Simulation summary

[DFT-r2SCAN] Ba24InO36Sr11 (No. 6): enthalpy of formation = -2.8 eV/atom
[r2SCAN+rVV10] (001)-oriented vulcanite CuTe surface (No. 59): work function Φ = 4.7 eV
[DFT-r2SCAN] IrPt5 (No. 12): volume per atom = 15 A^3/atom
[derived from HSE06, and from the study of doping limits (r2SCAN+rVV10, against HSE06's band edges)] CdGe2O5 (No. 2): width of the Fermi-level window between the doping limits = 3.16 eV